crystal	symmetry	system	functional	remark	surface energy per unit area [J m⁻²]
MgCd₃S₃Se(010) slab	Cm	6.2 Å thick film	r²SCAN+rVV10	doubtful: it includes the strain energy of another functional's geometry	0.61
CaPtAl(100) slab	Pnma	7.1 Å thick film	r²SCAN+D3(BJ)-ATM+SOC	doubtful: it includes the strain energy of another functional's geometry	1.48
Ag₅F₆(010) slab	C2/m	9.7 Å thick film	HSE06	doubtful: it includes the strain energy of another functional's geometry	0.49
Nb₅Ru₃(110) slab	P4/mmm	9.0 Å thick film	PET-OMAD-S (machine-learned potential)	-	2.23
Hf5MnFe4	P4/mmm	(110) surface, 8.8 Å film	r2SCAN	doubtful	2.05
V₂WMo₂(101̄1) slab	R3̄m	10.8 Å thick film	PBEsol	-	3.51
SrZn₂Sn₂(100) slab	P2₁/m	14.0 Å thick film	HSE06	doubtful: it includes the strain energy of another functional's geometry	0.59
CdHgS2	R3m	(11-20) surface, 6.2 Å film	PET-OMAD-S (machine-learned potential)	-	0.35
Sc₅Ag₄In(110) slab	P4/mmm	7.2 Å thick film	r2SCAN	-	1.23
Mg4Sn3	Immm	(100) surface, 6.5 Å film	HSE06	doubtful: it includes the strain energy of another functional's geometry	0.60
Ba₃MgGe₂(010) slab	Ibam	7.7 Å thick film	r2SCAN	-	0.43
V₅W₄Cr(110) slab	P4/mmm	8.5 Å thick film	PBEsol	-	3.13